First-principles data

formula  case  theory  remark  thermochemical threshold energy at 0 K [eV]
gas-phase ion-pair formation e⁻ + ZrPh(OMe)3 → ZrPh(OMe)2⁺ (rearranged) + OCH3⁻ + e⁻  -  PBE0-D3(BJ)//ωB97X-D3(BJ)  not checked against measurements  9.07
gas-phase ion-pair formation e⁻ + Co(acac)(CO) → Co(CO)⁺ + acac⁻ + e⁻  acac: acetylacetonato  r2SCAN-D4//ωB97X-D3(BJ)  not checked against measurements  9.17
gas-phase ion-pair formation e⁻ + SiI(NMe2)2 → SiI(NMe2)⁻ + NMe2⁺ (rearranged) + e⁻  -  CCSD(T)//ωB97X-D3(BJ)  not checked against measurements  7.09
gas-phase ion-pair formation e⁻ + CrCp(CO)2(NO) → Cr(CO)2(NO)⁺ + Cp⁻ + e⁻  -  r2SCAN-D4//ωB97X-D3(BJ)  not checked against measurements; the double hybrid and the other functionals disagree; a ground state's spin is unsure  10.61
gas-phase dissociative ionization e⁻ + Sn(Me-amd)2 → Sn(Me-amd)⁺ + Me-amd + 2 e⁻  Me-amd: N,N'-dimethylacetamidinato  PBE0-D3(BJ)//ωB97X-D3(BJ)  not checked against measurements  8.65
gas-phase dissociative ionization e⁻ + Ru(CO)(PMe3) → Ru(CO)⁺ + PMe3 + 2 e⁻  -  CCSD(T)//ωB97X-D3(BJ)  not checked against measurements; some of this molecule's thresholds have a large triples correction; a ground state's spin is unsure  9.60
dissociative electron attachment to gas-phase Ta(SiH3)Cl4 producing TaCl4⁻ and SiH3  -  CCSD(T)//ωB97X-D3(BJ)  not checked against measurements; a ground state's spin is unsure  0.09
gas-phase dissociative electron attachment e⁻ + CoEt(CO)4 → Co(CO)4⁻ + C2H5  -  ωB97M-V//ωB97X-D3(BJ)  not checked against measurements; far from the other functionals; the double hybrid and the other functionals disagree  -0.81
the gas-phase ion-pair formation e⁻ + AlCl3(PMe3) → AlCl2(PMe3)⁺ + Cl⁻ + e⁻  -  CCSD(T)//ωB97X-D3(BJ)  not checked against measurements  7.41
gas-phase ion-pair formation e⁻ + Te(NMe2)2 → Te(NMe2)⁻ + NMe2⁺ (rearranged) + e⁻  -  B2GP-PLYP-D3(BJ)//ωB97X-D3(BJ)  not checked against measurements  5.93
gas-phase dissociative ionization e⁻ + SbH2(NHtBu) → SbH2⁺ + NHtBu + 2 e⁻  -  r2SCAN-D4//ωB97X-D3(BJ)  not checked against measurements  10.98
the gas-phase dissociative electron attachment e⁻ + BMe2(hfac) → BMe(hfac) + CH3⁻  hfac: hexafluoroacetylacetonato  r2SCAN-D4//ωB97X-D3(BJ)  not checked against measurements  1.59
gas-phase dissociative ionization e⁻ + Zr(allyl)Cl3 → Zr(allyl)Cl2 + Cl⁺ + 2 e⁻  -  CCSD(T)//ωB97X-D3(BJ)  not checked against measurements  17.32
gas-phase dissociative ionization e⁻ + Ti(NHMe)(NMe2)3 → Ti(NHMe)(NMe2)2⁺ + NMe2 + 2 e⁻  -  r2SCAN-D4//ωB97X-D3(BJ)  not checked against measurements  8.80
gas-phase dissociative ionization e⁻ + Cu(dmae)2 → Cu(dmae) + dmae⁺ (rearranged) + 2 e⁻  dmae: 2-dimethylaminoethoxo  ωB97M-V//ωB97X-D3(BJ)  not checked against measurements  8.34
gas-phase dissociative electron attachment e⁻ + Cr(CO)4(CNMe) → Cr(CO)4⁻ + CNMe  CNMe: methyl isocyanide  r2SCAN-D4//ωB97X-D3(BJ)  not checked against measurements  0.01
the gas-phase dissociative electron attachment e⁻ + SbH(tBu)2 → Sb(tBu)2⁻ + H  -  r2SCAN-D4//ωB97X-D3(BJ)  not checked against measurements  1.67
gas-phase ion-pair formation e⁻ + WCl5(NMe3) → WCl5⁻ + NMe3⁺ + e⁻  -  PBE0-D3(BJ)//ωB97X-D3(BJ)  not checked against measurements  5.30
gas-phase dissociative electron attachment e⁻ + SbMe2(OSiMe3) → SbMe(OSiMe3) + CH3⁻  -  CCSD(T)//ωB97X-D3(BJ)  not checked against measurements  2.48
gas-phase dissociative electron attachment e⁻ + CrO2(OEt)2 → CrO(OEt)2⁻ + O  -  B2GP-PLYP-D3(BJ)//ωB97X-D3(BJ)  not checked against measurements; the double hybrid and the other functionals disagree  4.88
gas-phase ion-pair formation e⁻ + CrCp(OH) → Cr(OH)⁺ + Cp⁻ + e⁻  -  ωB97M-V//ωB97X-D3(BJ)  not checked against measurements  9.01
gas-phase ion-pair formation e⁻ + PMe2Ph → PMe2⁺ + Ph⁻ + e⁻  -  CCSD(T)//ωB97X-D3(BJ)  not checked against measurements  10.45
the gas-phase dissociative ionization e⁻ + TiCl3(OAc) → TiCl3 + OAc⁺ (rearranged) + 2 e⁻  -  CCSD(T)//ωB97X-D3(BJ)  not checked against measurements; some of this molecule's thresholds have a large triples correction  11.97
the gas-phase dissociative ionization e⁻ + W(CO)4(NCMe) → W(CO)4 + MeCN⁺ + 2 e⁻  NCMe: acetonitrile  PBE0-D3(BJ)//ωB97X-D3(BJ)  not checked against measurements  13.47